zircon-type hafnium(IV) silicate, Y_Hf center, charge 0, spin 1/2, about C1 symmetry, nucleus: O with 1 Si at 1.66 Å and 2 Hf at 2.11 to 2.82 Å, with the most spin; r2SCAN on HSE06 geometries (remark: the defect's images may have set the spin's place); quadrupolar coupling constant χ of oxygen-17 -7.75 MHz; Voronoi spin population of the atom 0.483 electrons